Calculated properties

Crystal	Symmetry	Case	Theory	Result
Ag1 Al2 Cu1 Te4 (100) surface	I4̄2m	film 9.1 angstroms in thickness	N12	ionization potential 4.75 eV
H6 Li1 Na2 Rh1 (110) surface	Fm3̄m	film 5.1 angstroms in thickness	HSE	electron affinity 1.66 eV